Relaxed structures from a DFT study of N on O's site near the interface of amorphous HfO2 on amorphous InGaZn4O7

They can include metastable forms and reference structures, such as a clean host or a free molecule. Learned potentials proposed many of the starting structures, and made any amorphous part.

A periodic cell (Ga11Hf40In11NO156Zn44, net moment 1 μB), relaxed in r2SCAN:
263
Lattice="11 0 0 0 11 0 0 0 26.5684" pbc="T T T"
O 4.357 8.607 0.103
O 2.95 6.459 0.623
O 10.947 7.097 0.551
In 1.649 2.502 0.833
O 9.707 9.48 0.831
O 6.758 8.965 0.884
Zn 7.323 7.086 1.108
Zn 0.159 10.789 1.099
Zn 5.665 1.724 1.224
O 6.165 5.506 1.346
Zn 2.817 8.324 1.42
O 1.376 4.474 1.455
O 1.834 9.911 1.532
O 5.101 10.908 1.536
In 7.976 10.471 1.613
N 0.032 1.583 1.93
Zn 4.42 6.035 1.94
Zn 10.179 7.927 2.169
Zn 3.285 10.964 2.245
O 2.748 1.836 2.522
Zn 5.478 9.109 2.539
O 5.616 2.987 2.625
O 8.929 4.059 2.653
Zn 6.969 4.315 2.678
Ga 9.543 2.378 2.814
O 8.444 7.176 2.751
O 4.178 7.772 2.854
O 8.412 0.935 2.982
Zn 1.54 5.147 3.22
O 3.558 5.371 3.598
O 0.172 6.503 3.644
O 6.974 9.81 3.596
Zn 1.147 1.807 3.771
In 3.886 3.206 3.751
O 10.211 9.165 3.867
O 4.092 10.49 4.022
In 9.116 5.655 4.114
Zn 9.636 0.039 4.384
Zn 5.857 0.217 4.411
O 1.857 3.535 4.45
Zn 8.177 8.548 4.366
O 10.282 1.969 4.566
O 7.143 4.847 4.595
Ga 3.634 7.012 4.627
O 2.219 8.351 4.606
Ga 0.411 8.009 4.73
O 1.494 0.331 5.104
O 5.1 2.049 5.08
Ga 2.824 10.011 5.202
Zn 6.47 3.333 5.499
O 8.321 7.144 5.655
O 5.115 7.385 5.667
Zn 1.143 4.676 5.912
O 10.138 4.961 5.865
Zn 6.57 6.12 6.068
O 8.92 10.478 6.082
Zn 9.689 3.064 6.157
O 2.477 6.104 6.237
O 6.053 10.853 6.412
O 0.131 7.959 6.549
Ga 1.238 1.33 6.63
O 7.869 2.44 6.737
Zn 5.43 8.973 6.728
Zn 4.711 1.292 6.803
O 5.423 4.515 6.873
O 3.375 9.476 6.92
Ga 7.724 0.53 6.967
O 0.576 3.004 6.96
In 9.532 6.587 7.318
Zn 10.225 9.609 7.275
O 2.905 1.139 7.463
Zn 3.781 5.309 7.49
Zn 2.06 7.696 7.514
O 0.163 0.299 7.718
O 7.698 5.531 7.981
O 6.4 8.351 8.343
In 6.646 3.673 8.431
O 5.302 2.04 8.517
Ga 2.715 10.47 8.49
Zn 0.712 3.9 8.737
O 10.742 5.581 8.733
O 9.445 8.436 8.708
O 7.745 0.296 8.774
O 3.556 6.905 8.831
O 1.536 9.082 8.849
O 2.675 4.167 8.891
Zn 3.36 2.363 9.21
Ga 0.281 0.94 9.447
Zn 4.678 8.379 9.438
In 6.784 6.483 9.593
O 4.247 10.27 9.618
Zn 5.781 0.577 9.667
O 10.722 2.616 9.818
In 7.752 9.366 9.791
O 2.076 0.782 9.869
O 5.403 4.912 10.035
In 10.978 8.956 10.267
Zn 8.316 1.361 10.449
O 7.413 3.126 10.42
In 3.344 5.53 10.449
O 10.144 10.899 10.4
Ga 10.322 5.925 10.465
O 8.471 6.135 10.873
O 6.089 8.012 10.851
O 4.12 2.108 11.043
O 0.565 7.133 11.064
O 6.947 10.994 11.118
Zn 5.612 3.369 11.365
O 8.977 8.876 11.487
In 3.35 10.989 11.542
Zn 8.45 4.285 11.636
O 10.449 4.561 11.726
Zn 10.794 2.633 11.776
O 1.606 9.805 11.936
O 2.321 4.604 12.069
O 3.736 6.912 12.088
Zn 2.078 7.963 12.163
O 9.117 1.601 12.315
Zn 9.458 10.623 12.26
Zn 2.769 2.674 12.389
Zn 8.326 7.401 12.531
Ga 5.197 7.963 12.559
O 4.743 9.752 12.598
O 1.044 1.823 12.971
Zn 6.412 10.787 12.963
Zn 0.598 5.444 13.07
O 5.158 4.02 13.169
O 6.575 7.049 13.411
O 3.73 0.949 13.467
O 8.189 4.107 13.554
Zn 3.495 5.12 13.621
Zn 1.063 10.864 13.69
O 6.555 1.624 13.8
O 1.407 7.117 13.768
Ga 8.287 2.274 13.874
O 9.556 6.668 13.87
O 10.223 9.969 13.909
Zn 6.491 5.11 13.956
Zn 10.758 8.113 14.336
O 7.187 9.601 14.316
O 2.96 3.214 14.392
O 10.941 4.261 14.623
Zn 4.094 10.268 14.603
Hf 4.815 2.247 14.685
O 4.539 8.215 14.73
O 2.197 9.73 14.88
Hf 1.145 2.685 14.982
O 9.324 1.529 15.202
Hf 9.273 5.247 15.306
O 3.113 5.759 15.441
Hf 2.598 7.72 15.404
Hf 8.773 10.311 15.419
Hf 6.53 7.859 15.534
O 0.984 0.853 15.615
O 7.254 5.899 15.599
O 4.773 0.695 16.027
O 5.093 3.773 16.053
O 8.483 8.341 16.142
O 8.175 3.757 16.215
O 0.659 7.927 16.152
O 7.554 0.451 16.587
O 10.27 9.979 16.693
O 1.835 3.308 16.81
Hf 1.327 10.255 16.872
O 5.379 6.572 17.021
O 5.887 9.104 17.037
Hf 3.374 4.647 17.132
O 9.784 5.999 17.081
Hf 8.732 2.085 17.223
O 2.927 8.773 17.167
Hf 6.593 4.728 17.363
Hf 10.144 7.977 17.503
Hf 5.838 0.071 17.678
O 1.93 0.68 18.103
O 10.234 3.503 18.064
Hf 4.473 7.932 18.188
O 10.128 1.021 18.324
O 7.242 2.868 18.335
O 2.956 6.24 18.342
Hf 0.896 2.294 18.509
O 4.88 4.29 18.505
O 7.677 5.84 18.74
O 0.456 9.271 18.66
O 8.79 8.656 18.956
O 4.704 9.894 18.99
O 7.447 0.27 19.058
O 5.094 1.506 19.228
O 2.289 3.808 19.213
Hf 9.561 5.108 19.173
O 0.164 6.677 19.213
Hf 9.308 10.617 19.593
O 5.597 7.404 19.844
Hf 4.17 3.257 20.09
Hf 1.784 5.668 20.078
Hf 7.178 2.002 20.321
Hf 7.636 7.659 20.277
O 8.615 3.63 20.412
O 0.588 2.006 20.509
Hf 1.101 8.865 20.46
Hf 4.36 0.001 20.584
O 2.394 10.378 20.624
O 2.687 7.551 20.668
O 10.9 4.649 20.769
O 8.937 1.13 20.887
O 8.925 6.376 20.96
O 5.882 3.436 21.119
O 10.832 10.377 21.052
O 3.322 1.714 21.17
O 3.499 4.951 21.234
O 8.306 9.529 21.316
O 6.141 0.545 21.492
Hf 9.988 2.751 21.579
Hf 4.661 7.37 21.691
Hf 1.563 0.804 21.869
O 4.722 9.439 21.886
O 10.917 7.95 22.038
O 6.696 7.95 22.154
O 1.351 5.883 22.332
Hf 10.157 5.884 22.489
O 5.693 5.885 22.679
Hf 6.627 9.997 22.688
O 7.803 2.53 22.752
O 1.603 3.086 22.891
Hf 9.891 9.874 22.875
O 10.798 1.111 23.006
Hf 6.472 4.066 22.995
O 1.516 9.688 22.972
Hf 2.804 4.547 23.138
O 10.225 3.926 23.239
O 3.538 7.358 23.373
O 8.216 5.465 23.474
Hf 1.495 7.669 23.455
O 4.545 3.453 23.597
O 8.258 10.868 23.642
O 2.501 0.875 23.719
O 8.81 8.257 23.787
Hf 7.082 7.082 24.112
O 5.71 0.638 24.347
O 10.916 6.708 24.468
O 6.068 8.924 24.502
Hf 0.389 2.47 24.556
Hf 7.702 1.525 24.668
Hf 4.023 1.842 24.81
O 2.413 5.666 24.814
O 10.748 9.662 24.752
Zn 9.039 4.192 24.944
O 7.07 3.563 25.02
Hf 1.814 10.408 24.967
O 9.46 2.112 25.224
O 5.577 6.139 25.282
O 2.088 8.398 25.283
Hf 3.869 7.151 25.444
O 2.284 2.931 25.464
Hf 9.83 8.088 25.656
O 3.618 0.03 25.821
O 10.884 4.154 25.752
O 8.171 6.972 25.919
O 0.801 0.854 25.975
Hf 5.513 10.17 26.094
Zn 5.815 4.424 26.282
O 4.805 2.753 26.415
Hf 1.069 5.622 26.401
O 7.143 0.627 26.551

A periodic cell (Ga11Hf40In11NO156Zn44, charge +1), relaxed in r2SCAN:
263
Lattice="11 0 0 0 11 0 0 0 26.5684" pbc="T T T"
O 7.296 0.584 0.004
O 4.493 8.564 0.012
O 4.931 2.677 0.091
O -0.001 6.852 0.525
O 3.08 6.376 0.691
O 9.827 9.153 0.729
O 6.891 9.011 0.818
Zn 7.364 7.08 1.066
O 1.912 9.883 1.081
Zn 0.434 0.226 1.286
Zn 6.087 1.636 1.331
In 3.063 2.979 1.269
O 6.203 5.504 1.322
Zn 2.946 8.313 1.3
In 8.332 10.389 1.496
O 5.095 10.97 1.526
O 1.514 4.373 1.634
Zn 4.389 5.825 2.11
Zn 10.261 7.794 2.122
Zn 3.246 10.94 2.139
O 1.986 1.456 2.234
N 9.828 0.701 2.283
Zn 5.681 9.205 2.394
O 4.501 3.779 2.622
Zn 6.805 4.2 2.579
O 8.938 4.17 2.555
O 8.42 7.268 2.725
O 4.352 7.893 2.713
Ga 9.105 2.383 2.798
O 7.168 2.179 2.935
Zn 1.511 5.243 3.321
O 7.152 10.062 3.446
O 0.091 6.539 3.638
Zn 1.106 2.064 3.814
O 10.257 9.148 3.833
O 3.324 5.803 3.905
In 8.937 5.693 4.042
O 3.956 10.574 3.971
Zn 5.764 0.26 4.244
Zn 10.046 0.056 4.291
Zn 8.229 8.695 4.342
Ga 3.745 7.502 4.44
O 10.1 2.099 4.453
O 6.934 4.774 4.509
O 1.866 3.65 4.624
O 2.164 8.511 4.607
In 4.009 3.923 4.695
Ga 0.394 7.99 4.762
Zn 6.813 2.896 4.947
O 5.054 2.087 5.006
O 1.243 0.41 5.089
Ga 2.697 10.205 5.205
O 8.149 7.188 5.57
O 5.093 7.546 5.648
O 9.901 4.99 5.818
O 8.98 10.549 5.907
Zn 0.872 4.73 6
Zn 6.387 6.093 5.953
Zn 9.55 3.089 6.132
O 6.055 10.876 6.26
O 10.946 7.981 6.531
O 7.77 2.406 6.62
O 4.945 4.542 6.612
O 2.04 6.084 6.594
Zn 4.638 1.25 6.699
Ga 1.107 1.394 6.662
Zn 5.396 9.073 6.766
Ga 7.72 0.49 6.858
O 3.402 9.732 6.864
O 0.351 3.022 6.984
In 9.325 6.622 7.255
Zn 10.126 9.644 7.253
O 2.801 1.263 7.405
Zn 3.519 5.377 7.599
O 0.073 0.308 7.727
Zn 1.716 7.575 7.723
O 7.37 5.534 7.811
In 6.408 3.682 8.208
O 5.188 2.029 8.424
O 6.309 8.373 8.367
Ga 2.654 10.51 8.446
O 7.689 0.278 8.674
O 10.495 5.574 8.69
O 9.343 8.447 8.673
Zn 0.54 3.923 8.772
O 1.45 9.12 8.812
O 3.437 6.931 8.949
O 2.489 4.157 8.99
Zn 3.255 2.375 9.186
Ga 0.202 0.934 9.458
Zn 4.586 8.396 9.474
Zn 5.742 0.595 9.59
In 6.641 6.452 9.573
O 4.186 10.298 9.588
O 2.004 0.772 9.83
O 10.591 2.588 9.837
In 7.677 9.362 9.78
O 5.264 4.861 9.911
O 7.317 3.132 10.304
In 10.9 8.954 10.261
Zn 8.272 1.394 10.372
Ga 10.201 5.936 10.448
O 10.062 10.876 10.385
In 3.242 5.506 10.509
O 8.343 6.109 10.831
O 5.994 7.975 10.867
O 4.051 2.091 11.006
O 0.515 7.111 10.983
O 6.898 0.004 11.052
Zn 5.559 3.351 11.29
O 8.91 8.849 11.474
In 3.308 10.978 11.511
Zn 8.36 4.232 11.58
O 10.366 4.565 11.694
Zn 10.739 2.635 11.8
O 1.563 9.786 11.907
O 2.243 4.567 12.121
O 3.669 6.87 12.148
Zn 2.008 7.941 12.161
Zn 9.385 10.613 12.246
O 9.052 1.589 12.281
Zn 2.743 2.647 12.404
Zn 8.254 7.37 12.518
Ga 5.131 7.936 12.595
O 4.704 9.742 12.585
Zn 6.391 10.763 12.914
O 1.004 1.811 12.971
O 5.117 3.992 13.114
Zn 0.531 5.412 13.061
O 3.69 0.93 13.448
O 6.523 7.01 13.419
O 8.15 4.077 13.524
Zn 3.468 5.098 13.63
Zn 1.024 10.845 13.679
O 6.526 1.584 13.784
O 9.517 6.636 13.837
O 1.346 7.092 13.763
Ga 8.255 2.249 13.861
Zn 6.451 5.06 13.946
O 10.185 9.95 13.88
Zn 10.701 8.091 14.321
O 7.156 9.576 14.28
O 2.95 3.177 14.407
O 10.912 4.224 14.613
Zn 4.07 10.244 14.586
Hf 4.805 2.212 14.685
O 4.505 8.195 14.712
O 2.174 9.704 14.863
Hf 1.128 2.664 15
O 9.297 1.493 15.181
Hf 9.247 5.219 15.291
O 3.095 5.733 15.45
Hf 2.56 7.689 15.397
Hf 8.733 10.289 15.391
Hf 6.506 7.814 15.528
O 0.958 0.82 15.599
O 7.237 5.851 15.589
O 4.758 0.659 16.016
O 5.112 3.745 16.033
O 0.625 7.936 16.139
O 8.461 8.303 16.108
O 8.183 3.716 16.217
O 7.533 0.43 16.573
O 10.225 9.966 16.677
O 1.839 3.264 16.824
Hf 1.288 10.227 16.853
O 5.391 6.543 17.021
O 5.86 9.078 17.013
Hf 3.385 4.595 17.133
O 9.777 5.965 17.067
Hf 8.745 2.038 17.223
O 2.89 8.732 17.167
Hf 6.604 4.687 17.367
Hf 10.109 7.945 17.486
Hf 5.837 0.033 17.678
O 1.925 0.636 18.087
O 10.268 3.455 18.054
Hf 4.457 7.897 18.186
O 10.149 0.991 18.347
O 7.267 2.837 18.343
O 2.971 6.188 18.318
O 4.902 4.228 18.502
Hf 0.92 2.249 18.556
O 0.369 9.283 18.669
O 7.704 5.799 18.762
O 8.755 8.611 18.924
O 7.488 0.239 19.044
O 4.721 9.847 18.999
O 5.098 1.454 19.24
O 2.335 3.751 19.224
Hf 9.613 5.051 19.184
O 0.202 6.65 19.196
Hf 9.351 10.552 19.601
O 5.605 7.332 19.812
Hf 4.201 3.203 20.111
Hf 1.827 5.634 20.068
Hf 7.658 7.536 20.22
Hf 7.234 1.957 20.321
O 8.684 3.563 20.412
Hf 1.139 8.838 20.418
O 0.679 1.95 20.576
O 2.748 7.542 20.6
O 2.425 10.351 20.633
Hf 4.394 10.951 20.606
O 10.985 4.592 20.738
O 8.981 1.068 20.902
O 9.001 6.327 20.949
O 5.921 3.366 21.143
O 10.898 10.352 21.088
O 3.573 4.951 21.192
O 3.389 1.661 21.287
O 8.368 9.464 21.302
O 6.196 0.488 21.496
Hf 10.057 2.68 21.619
Hf 4.687 7.31 21.656
O 4.771 9.371 21.887
Hf 1.623 0.725 21.982
O 0.006 7.982 22.016
O 6.74 7.862 22.094
O 1.419 5.894 22.296
Hf 10.255 5.841 22.48
O 5.732 5.82 22.642
Hf 6.721 9.899 22.616
O 7.871 2.484 22.764
Hf 9.931 9.808 22.872
O 10.856 1.117 23.044
Hf 6.519 4.016 23.011
O 1.728 3.158 23.118
Hf 2.926 4.632 23.147
O 1.737 9.715 23.063
O 10.29 3.922 23.207
O 3.558 7.181 23.361
O 8.236 5.381 23.466
Hf 1.539 7.701 23.465
O 8.302 10.798 23.641
O 4.607 3.445 23.698
O 8.86 8.169 23.74
O 2.395 0.947 23.941
Hf 7.138 7.033 24.077
O 10.986 6.617 24.369
O 6.178 8.926 24.446
O 5.773 0.714 24.452
Hf 7.785 1.478 24.64
O 10.868 9.464 24.669
Hf 0.553 2.364 24.751
Hf 4.015 1.832 24.874
Zn 9.128 4.123 24.893
O 2.509 5.521 24.92
O 7.121 3.492 25.04
O 9.527 2.109 25.223
O 5.64 6.067 25.229
Hf 1.868 10.318 25.212
O 2.162 8.263 25.319
Hf 3.916 7.042 25.463
Hf 9.916 7.918 25.626
O 2.434 2.853 25.81
O 10.941 4.091 25.752
O 3.731 10.986 25.808
O 8.199 6.879 25.881
O 0.71 0.738 26.004
Hf 5.628 10.165 26.047
Zn 5.943 4.41 26.276
Hf 1.183 5.397 26.513

A periodic cell (Ga11Hf40In11NO156Zn44, charge -1), relaxed in r2SCAN:
263
Lattice="11 0 0 0 11 0 0 0 26.5684" pbc="T T T"
O 4.492 8.564 0.002
O 4.929 2.67 0.079
O 0.009 6.849 0.53
O 3.084 6.369 0.683
O 9.787 9.155 0.668
O 6.898 9.037 0.815
Zn 7.362 7.097 1.057
O 1.906 9.883 1.075
Zn 0.41 0.254 1.296
In 3.059 2.957 1.261
O 6.201 5.509 1.316
Zn 2.948 8.316 1.293
Zn 6.075 1.649 1.357
In 8.347 10.44 1.463
O 5.088 10.976 1.547
O 1.522 4.362 1.631
Zn 4.389 5.804 2.098
Zn 10.235 7.84 2.111
Zn 3.232 10.934 2.153
N 9.809 0.689 2.316
O 1.981 1.456 2.253
Zn 5.69 9.203 2.387
O 8.946 4.164 2.535
O 4.496 3.754 2.608
Zn 6.867 4.224 2.559
O 8.417 7.233 2.719
O 4.352 7.893 2.703
Ga 9.138 2.369 2.823
O 7.173 2.189 2.947
Zn 1.536 5.202 3.332
O 7.133 10.038 3.469
O 0.111 6.451 3.691
Zn 1.049 2.068 3.813
O 10.258 9.058 3.844
O 3.351 5.787 3.906
In 8.986 5.668 4.037
O 3.944 10.559 3.99
Zn 10.017 0.025 4.228
Zn 5.759 0.232 4.254
Zn 8.233 8.658 4.296
Ga 3.755 7.494 4.426
O 10.131 2.224 4.477
O 6.955 4.766 4.509
O 2.165 8.482 4.615
O 1.897 3.622 4.65
In 4.029 3.9 4.68
Ga 0.397 7.932 4.767
Zn 6.837 2.874 4.908
O 5.07 2.071 5.011
O 1.24 0.398 5.097
Ga 2.675 10.184 5.212
O 8.155 7.184 5.571
O 5.092 7.536 5.65
O 9.902 5.01 5.867
Zn 6.409 6.094 5.926
O 8.994 10.601 5.914
Zn 0.871 4.712 5.989
Zn 9.55 3.102 6.134
O 6.045 10.871 6.288
O 10.96 7.986 6.548
O 7.751 2.422 6.636
O 4.955 4.533 6.613
O 2.031 6.069 6.613
Zn 4.634 1.252 6.701
Ga 1.105 1.394 6.652
Zn 5.388 9.066 6.761
Ga 7.714 0.502 6.859
O 3.378 9.706 6.876
O 0.356 3.014 7.016
Zn 10.117 9.653 7.217
In 9.334 6.628 7.257
O 2.804 1.257 7.412
Zn 3.525 5.372 7.587
O 0.13 0.272 7.748
Zn 1.726 7.582 7.715
O 7.377 5.537 7.819
In 6.419 3.676 8.172
O 5.189 2.033 8.429
O 6.309 8.375 8.368
Ga 2.642 10.51 8.45
O 7.691 0.284 8.681
O 10.495 5.581 8.712
O 9.343 8.464 8.67
Zn 0.545 3.933 8.776
O 3.464 6.919 8.948
O 1.484 9.092 8.861
O 2.495 4.155 9.001
Zn 3.259 2.372 9.185
Ga 0.211 0.937 9.464
Zn 4.586 8.402 9.473
Zn 5.743 0.599 9.589
In 6.637 6.447 9.57
O 4.188 10.302 9.588
O 2.01 0.774 9.846
O 10.591 2.588 9.844
In 7.67 9.364 9.776
O 5.271 4.854 9.922
In 10.89 8.952 10.248
O 7.324 3.127 10.307
Zn 8.274 1.39 10.377
O 10.07 10.881 10.397
In 3.256 5.503 10.509
Ga 10.194 5.936 10.464
O 8.336 6.107 10.842
O 5.997 7.968 10.866
O 4.056 2.09 11.008
O 0.491 7.122 11.015
O 6.895 0.005 11.057
Zn 5.564 3.345 11.284
O 8.901 8.851 11.472
In 3.317 10.977 11.52
Zn 8.354 4.228 11.583
O 10.36 4.562 11.705
Zn 10.731 2.632 11.804
O 1.57 9.791 11.921
O 2.24 4.573 12.118
O 3.667 6.873 12.146
Zn 2.005 7.944 12.166
O 9.048 1.583 12.295
Zn 9.383 10.608 12.253
Zn 2.737 2.647 12.395
Zn 8.252 7.374 12.522
Ga 5.132 7.932 12.594
O 4.707 9.733 12.584
Zn 6.384 10.761 12.921
O 1.003 1.807 12.964
O 5.114 3.989 13.112
Zn 0.535 5.413 13.064
O 3.703 0.927 13.45
O 6.523 7.007 13.42
O 8.143 4.072 13.525
Zn 3.461 5.088 13.634
Zn 1.027 10.833 13.678
O 6.526 1.583 13.795
O 9.514 6.634 13.841
O 1.352 7.089 13.77
Ga 8.255 2.245 13.879
O 10.184 9.939 13.884
Zn 6.443 5.057 13.95
Zn 10.705 8.081 14.338
O 7.164 9.575 14.281
O 2.938 3.176 14.405
O 10.906 4.219 14.607
Zn 4.067 10.243 14.596
Hf 4.795 2.207 14.681
O 4.509 8.187 14.717
O 2.176 9.691 14.868
Hf 1.12 2.654 14.995
O 9.308 1.493 15.193
Hf 9.239 5.209 15.288
Hf 2.568 7.683 15.409
Hf 8.741 10.279 15.403
O 3.095 5.726 15.45
Hf 6.504 7.815 15.536
O 0.964 0.806 15.583
O 7.231 5.848 15.588
O 4.756 0.667 16.029
O 5.101 3.745 16.032
O 0.634 7.915 16.149
O 8.459 8.301 16.114
O 8.172 3.705 16.212
O 7.533 0.427 16.569
O 10.237 9.95 16.681
O 1.826 3.258 16.813
Hf 1.294 10.224 16.857
O 5.396 6.557 17.025
O 5.861 9.086 17.015
Hf 3.375 4.585 17.136
O 9.766 5.963 17.05
Hf 8.736 2.035 17.245
O 2.9 8.742 17.17
Hf 6.603 4.69 17.373
Hf 10.122 7.934 17.503
Hf 5.839 0.044 17.684
O 10.263 3.456 18.041
O 1.924 0.645 18.074
Hf 4.459 7.9 18.199
O 10.153 0.991 18.346
O 2.968 6.195 18.3
O 7.268 2.857 18.357
O 4.898 4.238 18.499
Hf 0.912 2.251 18.554
O 0.395 9.269 18.677
O 7.702 5.8 18.751
O 8.76 8.624 18.924
O 7.5 0.277 19.039
O 4.734 9.853 19.004
O 5.09 1.462 19.23
O 2.337 3.762 19.197
Hf 9.607 5.052 19.177
O 0.182 6.632 19.157
Hf 9.351 10.565 19.612
O 5.613 7.344 19.818
Hf 4.199 3.211 20.112
Hf 1.818 5.641 20.061
Hf 7.663 7.565 20.242
Hf 7.245 1.976 20.357
O 8.699 3.571 20.415
Hf 1.162 8.873 20.442
O 0.698 1.958 20.569
O 2.757 7.552 20.568
O 2.432 10.392 20.605
Hf 4.402 10.966 20.607
O 10.998 4.597 20.718
O 8.992 1.077 20.913
O 9 6.337 20.938
O 5.915 3.395 21.13
O 10.896 10.37 21.085
O 3.546 4.942 21.182
O 3.407 1.676 21.297
O 8.36 9.472 21.294
O 6.202 0.496 21.487
Hf 10.08 2.689 21.617
Hf 4.682 7.328 21.666
O 4.766 9.393 21.89
Hf 1.639 0.736 22
O 10.996 7.997 22.002
O 6.731 7.885 22.104
O 1.413 5.916 22.283
Hf 10.248 5.843 22.484
O 5.703 5.831 22.622
Hf 6.711 9.921 22.642
O 7.827 2.491 22.734
Hf 9.928 9.818 22.873
O 10.864 1.119 23.036
Hf 6.511 4.04 23.017
O 1.767 9.714 23.015
O 1.723 3.142 23.1
Hf 2.901 4.622 23.142
O 10.271 3.938 23.187
O 8.214 5.401 23.45
O 3.542 7.215 23.357
Hf 1.515 7.725 23.474
O 8.305 10.817 23.635
O 4.595 3.455 23.693
O 8.844 8.195 23.746
O 2.404 0.932 23.948
Hf 7.133 7.039 24.08
O 5.756 0.689 24.403
O 10.965 6.607 24.352
O 6.17 8.933 24.452
Hf 7.772 1.5 24.638
O 10.906 9.422 24.626
Hf 0.549 2.353 24.756
Hf 4.019 1.834 24.868
Zn 9.134 4.141 24.896
O 2.496 5.526 24.907
O 7.114 3.505 25.029
O 9.522 2.1 25.186
O 5.631 6.069 25.214
Hf 1.876 10.321 25.235
O 2.155 8.262 25.327
Hf 3.909 7.046 25.455
Hf 9.91 7.918 25.634
O 10.942 4.088 25.747
O 3.732 0.003 25.832
O 2.431 2.852 25.801
O 8.197 6.864 25.874
O 0.7 0.726 25.992
Hf 5.623 10.174 26.052
Zn 5.935 4.411 26.274
O 7.258 0.612 26.547
Hf 1.184 5.393 26.519
